* wurtzite GaN (P63mc), Fe on Ga's site next to Mg on Ga's site, charge 0, spin 2, about Cs symmetry, nucleus: Ga with 4 N at 1.94 to 1.99 Å, 3.18 Å from the atom with the most spin, mean of 2 alike: r²SCAN on HSE06 geometries (remark: the isotropic part lacks core polarization; in a test radical the isotropic part was over 25% off the all-electron value) gallium-69 contact hyperfine constant 12.0 MHz, b(⁶⁹Ga) (axial hf term, A∥ = a + 2b) 0.85 MHz
* beta-Ga2O3 (C2/m), Zr on Ga's site next to interstitial O, charge 0, spin 1/2, on the Ga site with 6 O at a mean 2.00 Å, about C1 symmetry, nucleus: Ga with 4 O at 1.83 to 1.89 Å, 2.38 Å from the atom with the most spin: HSE06 (remark: this charge is never the stable one; the isotropic part lacks core polarization) gallium-69 contact hyperfine constant -42.3 MHz, b(⁶⁹Ga) (axial hf term, A∥ = a + 2b) -1.18 MHz